{"formula": "single gas-phase pair of neutral In and Au atoms", "case": "lowest-energy state found, classical scattering from the repulsive branch, as a function of c.m. collision energy", "xc": "scalar-relativistic ωB97M-V", "remark": "not checked against measurements", "momentum transfer cross-section σmt at a collision energy of 100 eV [Å²]": 5.78, "momentum transfer cross-section σmt at a collision energy of 300 eV [Å²]": 3.79, "momentum transfer cross-section σmt at a collision energy of 1000 eV [Å²]": 2.17, "momentum transfer cross-section σmt at a collision energy of 3000 eV [Å²]": 1.22}
{"formula": "gas-phase dissociative electron attachment e⁻ + PH(NHMe)2 → PH(NHMe)⁻ + NHMe", "xc": "r2SCAN-D4//ωB97X-D3(BJ)", "remark": "not checked against measurements", "reaction threshold energy from thermochemistry at 0 K [eV]": 2.29}
{"formula": "gaseous SiPh(OMe)", "case": "name: methoxo(phenyl)silicon", "xc": "r2SCAN-D4//ωB97X-D3(BJ)", "remark": "not checked against measurements", "IP_vert [eV]": 7.86, "adiabatic ionisation energy [eV]": 7.40, "vertical electron affinity [eV]": 0.63, "EA_ad [eV]": 0.82, "VDE of the anion [eV]": 0.90}
{"formula": "gaseous BiF4", "case": "name: bismuth tetrafluoride", "xc": "binary-encounter-Bethe (BEB) theory on Hartree-Fock orbitals with an ωB97M-V threshold", "remark": "not checked against measurements; its ionization threshold is unsure", "peak total electron-impact ionisation cross-section [Å²]": 6.84, "electron energy at which the ionization cross section peaks [eV]": 115}
{"formula": "gas-phase ligand exchange SiH(N(CH3)2)3 + AlH3 → SiH2(N(CH3)2)2 + AlH2(N(CH3)2)", "xc": "ωB97M-V//ωB97X-D3(BJ)", "remark": "not checked against measurements", "H(products) − H(reactants) at 298 K [kJ/mol]": -24.2, "ΔGr at 1 bar and 100 °C [kJ/mol]": -34.8, "ΔGr at 1 bar and 200 °C [kJ/mol]": -38.1, "ΔGr at 1 bar and 300 °C [kJ/mol]": -41.4, "ΔGr at 1 bar and 400 °C [kJ/mol]": -44.7}
{"formula": "pristine Co(0001)", "case": "reaction [C2H5O]* + Hf(NMe2)4 → NMe2* + [C2H5O]Hf(NMe2)3 (Hf(NMe2)4 = tetrakis(dimethylamido)hafnium) at a full inhibitor layer of ethanol (bound by EtOH → C2H5O* + ½ H2; 5.4 per nm²), 1.47 nm² supercell, gas pressure 10 Pa", "xc": "transition-state theory on r2SCAN+rVV10", "remark": "not checked against measurements; an unconfirmed saddle; with estimated vibrations", "log₁₀ of the Arrhenius prefactor for the surface reaction starting from the adsorbed state, in s⁻¹, at 250 °C": 9.9, "log k (base 10, k in s⁻¹) for the surface reaction from the adsorbed state at 250 °C": -9.7}
{"formula": "an O vacancy near the interface of amorphous ZrO2 on amorphous SiO2", "case": "3.1 Å into the amorphous SiO2 from interface 1, at a site bonded to 2 Si", "xc": "HSE", "remark": "one site in one model; a metastable level; this method missed its lab check; includes rebonding", "unrelaxed trap level (+1 → +2, initial-state geometry) above the valence band top of amorphous ZrO2 [eV]": 0.94, "energy gained by relaxing the defect in charge state +2 from the geometry of charge state +1 [eV]": 2.37, "total mass-weighted displacement, +2/+1 [amu^½ Å]": 14.1}
{"formula": "AlN(0001), with NH2 on three in four of the top Al atoms and NH3 on the rest, carrying the product of Ru(tmm)(CO)3 → Ru(tmm)(CO)2* + CO", "case": "reaction Ru(tmm)(CO)2* + H2 → Ru(tmm)(CO)(H2)* + CO, 1.00 nm² supercell, gas pressure 10 Pa", "xc": "transition-state theory on optB88-vdW//r2SCAN+rVV10", "remark": "not checked against measurements; the adsorbed and transition states count from slightly different forms of the surface; the polar slab has an unscreened field; the precursor's own reaction is doubtful; the reference surface relaxed to a lower form; with estimated vibrations", "log10 of the net rate per site in s⁻¹ at 150 °C, for this reaction in the absence of competing ones": -20.6, "log10 of the net rate per site in s⁻¹ at 250 °C, for this reaction in the absence of competing ones": -15.9, "log10 of the net rate per site in s⁻¹ at 350 °C, for this reaction in the absence of competing ones": -12.7, "log10 of the net rate per site in s⁻¹ at 450 °C, for this reaction in the absence of competing ones": -10.4}